First-principles data

1. Nd2NiO4 (I4/mmm), neutral O vacancy: r2SCAN+U (remark: 4f moments left out) total magnetic moment change ΔM upon vacancy formation 0.00 μB
2. orthorhombic O20Sn3Ti7 (#65): the study of doping limits (r2SCAN, against HSE06's band edges) EC − EF at the n-type doping limit -0.02 eV, p-type pinning energy relative to the VBM 1.33 eV
3. Ta2Ir5Pd (P4/mmm), (111) surface: r2SCAN WF 4.71 eV
4. NaAu3Zr2O6 (C2/m): r2SCAN theoretical density 8.32 g/cm³, energy above the convex hull of competing phases 86 meV atom⁻¹, cohesion energy 5.40 eV/atom